Q: What does HSE06 hybrid DFT give for Sc2TiSnN (space group P4/mmm)?
A: The formation enthalpy is -1.1 eV/atom.

Q: What does optB88-vdW give for a sheet of TiHfTaSe6 (space group Cm) (1 layer) (remark: doubtful: it includes the strain energy of another functional's geometry)?
A: The formation enthalpy is -1.0 eV/atom.

Task: estimate the MS-PBEl result for SrYCuSe3 (space group Cmcm) (remark: doubtful: it includes the strain energy of another functional's geometry).
Answer: formation enthalpy -1.6 eV/atom

Q: What does r²SCAN+SOC give for BaMgS2 (space group Pnma) (remark: doubtful: it includes the strain energy of another functional's geometry)?
A: The formation enthalpy is -2.1 eV/atom.

Q: What does HSE06 hybrid DFT give for Pd5Te (space group No. 12) (remark: doubtful: it includes the strain energy of another functional's geometry)?
A: The formation enthalpy is -0.4 eV/atom.

Q: What does HSE06 hybrid DFT give for Ga5As4Sb (space group No. 119)?
A: The formation enthalpy is -0.4 eV/atom.

Task: estimate the PET-OMat-S (machine-learned potential) result for Mg2Pt5P2 (space group No. 123).
Answer: formation enthalpy -0.7 eV/atom

Task: estimate the DFT (PBEsol) result for ScGaO3 (space group No. 148).
Answer: formation enthalpy -2.7 eV/atom

Q: What does MACE-MPA-0 (machine-learned potential) give for Mg4Ag3 (space group No. 139)?
A: The formation enthalpy is -0.2 eV/atom.

Q: What does HSE06 hybrid DFT give for Ge8SSe7 (space group No. 6) (remark: doubtful: it includes the strain energy of another functional's geometry)?
A: The formation enthalpy is -0.2 eV/atom.

Q: What does revTPSS give for Ti2Pt2AlSb (space group No. 122) (remark: doubtful: it includes the strain energy of another functional's geometry)?
A: The formation enthalpy is -0.8 eV/atom.

Task: estimate the r2SCAN meta-GGA result for Hf8Al3GaN4 (space group No. 166).
Answer: formation enthalpy -1.2 eV/atom